At the transition-state theory on r2SCAN+rVV10 level, the reaction C4H11O3Si* + H2 → Si(nBu)(OH)3 + H* at a full inhibitor layer of butyltrihydroxysilane (bound by Si(nBu)(OH)3 → SiC4H11O3* + H*; 2.8 per nm²) on SiOCH, modeled as methylated amorphous SiO2 with 2.8 Si-CH3 and 1.4 OH per nm² (in-plane cell area 1.45 nm², pressure of the gas 10 Pa) (remark: this method missed its lab check on layers' densities and losses; one patch of a glass that a learned potential made; the slab may have a lower form) shows an Arrhenius activation energy of the surface reaction starting from the adsorbed state at 250 °C of 2.58 eV, a lg(A/s⁻¹) for the forward reaction of the adsorbed reactant, T = 250 °C of 10.0, a log10(k/s⁻¹) from the adsorbed state at 250 °C of -14.9, a decadic logarithm of the reverse reaction rate constant, k in s⁻¹, at 250 °C of 2.0, an Arrhenius activation energy for desorption of the gaseous product at 250 °C of 0.88 eV and a lg(A/s⁻¹), desorption of the gaseous product, T = 250 °C of 18.6.

According to transition-state theory on HSE06-D3(BJ)//r2SCAN+rVV10, the reaction O-H* + HfCl4 → O-HfCl3* + HCl at a full inhibitor layer of dichlorodimethylsilane (bound by SiMe2Cl2 + H* → SiC2H6Cl* + HCl; 3.3 per nm²), less one molecule per cell, on a-HfO2 (6.7 OH/nm²) (in-plane cell area 1.19 nm², pressure of the gas 10 Pa) (remark: not checked against measurements; one patch of a glass that a learned potential made; with estimated vibrations) has an Arrhenius activation energy of the surface reaction starting from the adsorbed state at 250 °C of 1.17 eV, a log10(k/s⁻¹) from the adsorbed state at 250 °C of 1.9, a decadic logarithm of the reverse reaction rate constant, k in s⁻¹, at 250 °C of 8.5 and a log10 of the fraction of impinging molecules that react at 250 °C of -3.5.

At the transition-state theory on rev-vdW-DF2//r2SCAN+rVV10 level, the reaction CH3S* + H2 → MeSH + H* at a full inhibitor layer of methanethiol (bound by MeSH → CH3S* + ½ H2; 6.3 per nm²) on bare Ru(0001) (1.57 nm² cell, gas at 10 Pa) (remark: r2SCAN+rVV10 missed its lab check on layers' densities and losses) shows an Arrhenius activation energy of the surface reaction starting from the adsorbed state at 250 °C of 0.69 eV, a log10(k/s⁻¹) from the adsorbed state at 250 °C of 6.1, a decadic logarithm of the reverse reaction rate constant, k in s⁻¹, at 250 °C of 12.6, an Arrhenius activation energy for desorption of the gaseous product at 250 °C of 0.85 eV, a base-10 logarithm of the product desorption rate constant in s⁻¹ at 250 °C of 9.0 and a log10 of the fraction of impinging molecules that react at 250 °C of -11.8.

According to transition-state theory on rev-vdW-DF2//r2SCAN+rVV10, the reaction SiH3(NiPr2) → SiH2(NiPr2)* + H* (SiH3(NiPr2) = (diisopropylamino)silane) at a full inhibitor layer of butanethiol (bound by BuSH → C4H9S* + ½ H2; 6.1 per nm²) on bare W(110) (1.48 nm² cell, gas at 10 Pa) (remark: not checked against measurements; from a constrained structure, not a true saddle; with estimated vibrations) has an Arrhenius activation energy of the surface reaction starting from the adsorbed state at 250 °C of 5.97 eV, a log10(k/s⁻¹) from the adsorbed state at 250 °C of -45.6 and a log10 of the fraction of impinging molecules that react at 250 °C of -61.0.

According to transition-state theory on r2SCAN+rVV10, the reaction Ru(tmm)(CO)3 → Ru(tmm)(CO)2* + CO* (Ru(tmm)(CO)3 = tricarbonyl(trimethylenemethane)ruthenium) at a full inhibitor layer of butylsilane (bound by SiH3(nBu) → SiC4H11* + ½ H2; 5.6 per nm²), less one molecule per cell, on bare TiN(100) (1.78 nm² cell, gas at 10 Pa) (remark: not checked against measurements; an unconfirmed saddle; with estimated vibrations) has an Arrhenius activation energy of the surface reaction starting from the adsorbed state at 250 °C of 1.87 eV, a lg(A/s⁻¹) for the forward reaction of the adsorbed reactant, T = 250 °C of 11.3, a log10(k/s⁻¹) from the adsorbed state at 250 °C of -6.7, a decadic logarithm of the reverse reaction rate constant, k in s⁻¹, at 250 °C of 9.3 and a log10(forward TOF / s⁻¹) at 250 °C, without the back reaction of -16.2.

At the transition-state theory on optB88-vdW//r2SCAN+rVV10 level, the reaction Ge-H* + MoO2Cl2 → Ge-Cl* + MoHO2Cl on H/Ge(100)-(2×1) at one H per dimer atom (in-plane cell area 1.28 nm², pressure of the gas 10 Pa) (remark: r2SCAN+rVV10 missed its lab check on sticking probabilities) shows an Arrhenius activation energy of the surface reaction starting from the adsorbed state at 250 °C of 0.76 eV, a log10(k/s⁻¹) from the adsorbed state at 250 °C of 4.9, a decadic logarithm of the reverse reaction rate constant, k in s⁻¹, at 250 °C of 10.6 and a log10 of the fraction of impinging molecules that react at 250 °C of -7.5.

At the transition-state theory on r2SCAN+rVV10 level, the reaction N-H* + Ru(EtCp)2 → N-Ru(EtCp)* + EtCpH (Ru(EtCp)2 = bis(ethylcyclopentadienyl)ruthenium) at a full inhibitor layer of (3-aminopropyl)triethoxysilane (bound by APTES → SiC9H22NO3* + H*; 1.7 per nm²) on amorphous Si3N4 with 4.3 NH2 and 4.3 NH per nm² (1.16 nm² cell, gas at 10 Pa) (remark: not checked against measurements; an unconfirmed saddle; its edge-sharing tetrahedra may be unusually reactive; one patch of a glass that a learned potential made; the reference layer relaxed to a lower form; the slab has a lower form; with estimated vibrations) shows an Arrhenius activation energy of the surface reaction starting from the adsorbed state at 250 °C of 2.73 eV, a lg(A/s⁻¹) for the forward reaction of the adsorbed reactant, T = 250 °C of 12.9, a log10(k/s⁻¹) from the adsorbed state at 250 °C of -13.3, a decadic logarithm of the reverse reaction rate constant, k in s⁻¹, at 250 °C of 11.1 and a log10 of the fraction of impinging molecules that react at 250 °C of -23.9.

At the transition-state theory on rev-vdW-DF2//r2SCAN+rVV10 level, the reaction MoO2Br* + H2 → MoHO2* + HBr on Cu2O(100) (5.6 bridging OH/nm², a model of copper's native oxide) after O-H* + MoO2Br2 → O-MoO2Br* + HBr, with its product in place (in-plane cell area 1.43 nm², pressure of the gas 10 Pa) (remark: not checked against measurements) shows an Arrhenius activation energy of the surface reaction starting from the adsorbed state at 250 °C of 1.39 eV, a log10(k/s⁻¹) from the adsorbed state at 250 °C of -3.4, a decadic logarithm of the reverse reaction rate constant, k in s⁻¹, at 250 °C of 9.8, an Arrhenius activation energy for desorption of the gaseous product at 250 °C of 0.22 eV, a base-10 logarithm of the product desorption rate constant in s⁻¹ at 250 °C of 12.4 and a log10 of the fraction of impinging molecules that react at 250 °C of -15.6.

According to transition-state theory on r2SCAN+rVV10, the reaction Cu(dmap)2 → C10H23CuN2O2* + H* (by C-H scission; Cu(dmap)2 = bis(1-dimethylamino-2-propoxo)copper) on clean Cu(111) surface (in-plane cell area 1.48 nm², pressure of the gas 10 Pa) (remark: this method missed its lab check on sticking probabilities; a lower, reacted state exists; with estimated vibrations) has an Arrhenius activation energy of the surface reaction starting from the adsorbed state at 250 °C of 1.03 eV, a lg(A/s⁻¹) for the forward reaction of the adsorbed reactant, T = 250 °C of 12.9, a log10(k/s⁻¹) from the adsorbed state at 250 °C of 2.9, a decadic logarithm of the reverse reaction rate constant, k in s⁻¹, at 250 °C of 6.7 and a log10 of the fraction of impinging molecules that react at 250 °C of 0.0.

At the transition-state theory on r2SCAN+rVV10 level, the reaction Ru(tmm)(CO)3 → Ru(tmm)(CO)2* + CO (Ru(tmm)(CO)3 = tricarbonyl(trimethylenemethane)ruthenium) on bare amorphous Al2O3 (1.11 nm² cell, gas at 10 Pa) (remark: this method missed its lab check on sticking probabilities; one patch of a glass that a learned potential made; the adsorbed molecule has a nearly broken bond) shows an Arrhenius activation energy of the surface reaction starting from the adsorbed state at 250 °C of 1.40 eV, a lg(A/s⁻¹) for the forward reaction of the adsorbed reactant, T = 250 °C of 14.7 and a log10(k/s⁻¹) from the adsorbed state at 250 °C of 1.3.